| Formula | Space group | System | Functional | Work function [eV] |
|---|---|---|---|---|
| KTaW2Te3 | P21/m | (10-2) surface | r2SCAN+rVV10 | 4.33 |
| CaCu2Sn | Fm-3m | (110) surface | DFT (r2SCAN) | 2.79 |